Within r²SCAN+U, MnV2O4 (I41/a) (gap: own, wavelength: 589, thickness: 500) is found to have a computed absorption onset offset E_onset − Eg of 0.03 eV, a computed Kane energy EP of the lowest direct interband transition of 0.06 eV, an optical constant n at 589 nm of 1.95 and a birefringence value (Δn) at λ = 589 nm of 0.088.

NbNi8 (I4/mmm) was studied in PBE, where its maximum local moment m_max equals 0.23 μ_B, its magnetization equals 0.14 T, its modulus of the electron spin polarization P(EF) equals 46 % and its energy change from FM to the most stable non-FM ordering equals 1 meV per magnetic atom.

B2Mn2Th (I4/mmm, no. 139) was studied in r2SCAN, where its formation energy equals -0.30 eV atom⁻¹.

Within r2SCAN, HfNi2ZnSb2 (R3m) is found to have a density of 9.28 g cm⁻³, a formation energy with respect to competing phases of 20 meV atom⁻¹, a cohesive energy of 4.18 eV atom⁻¹ and a D(EF) of 0.16 per eV per atom.

Br2CsCu (Cmcm, no. 63) was studied in HSE06, where its computed VBM–CBM gap equals 3.55 eV.

Na3Sm2Ru3O12 (P-1) was studied in HSE06, where its volume per atom equals 11.7 Å3/atom.

Within r2SCAN, Ba2SiS4 (Ama2) is found to have a volume per atom of 28.6 Å3/atom.

Within PBE, As3Mo2Ni4 (Amm2, no. 38) (spin-restricted) is found to have a volume per atom of 13.4 Å3/atom.

CsLiCd3O4 (P21/m) was studied in DD-r²SCANH with spin-orbit coupling, where its difference between the lowest direct and fundamental band gaps (E_dir − Eg) in DD-r2SCANH equals 0.06 eV.

Within r2SCAN, Al2CuN4P (Pnma, no. 62) is found to have a density of 4.17 g cm⁻³, a formation energy with respect to competing phases of 34 meV atom⁻¹ and a cohesive energy of 5.17 eV atom⁻¹.

Within PBE, CuGd2NaS4 (Cmcm, no. 63) is found to have a maximum local moment m_max of 6.87 μ_B, a magnetization of 0.00 T and an energy change from FM to the most stable non-FM ordering of -7 meV per magnetic atom.

As measured, AgLi (Pm-3m) has a density of 5.99 g/cm³ (CsCl type). CsCl-type AgLi (Pm-3m, no. 221) was studied in PBE, where its density equals 5.95 g cm⁻³, its formation energy with respect to competing phases equals -35 meV atom⁻¹, its cohesive energy equals 2.29 eV atom⁻¹ and its D(EF) equals 0.29 per eV per atom.